Computed values

- HF-modified Si(100) (3.4 HF nm⁻² added to the bare p(2×2) buckled-dimer surface), recoil ejection of SiF from the surface, SiF with 3 Si-Si bonds to the surface given a translational kick straight out along the normal, its Si starting 1.51 Å under the highest atom, in a 1.18 nm² cell at 0 K: r2SCAN meta-GGA (remark: on a coarse k-mesh that may miss the band edges) calculated Eg (slab, before recoil) 1.56 eV